DFT results

At the DFT (r2SCAN) level, Zn2TiO4 (space group P4322) shows a net spin moment of 0.0 Bohr magnetons per atom. At the DFT (r2SCAN) level, NbOF (space group P4/mmm) (remark: the magnetic order is undecided) shows a net spin moment of 0.2 Bohr magnetons per atom. At the revTPSS level, Mn2Ni6GaGe (space group R-3m) shows a net spin moment of 0.2 Bohr magnetons per atom. At the DFT (r2SCAN) level, Fe3Sn6Ge (space group C2/m) shows a net spin moment of 0.2 Bohr magnetons per atom.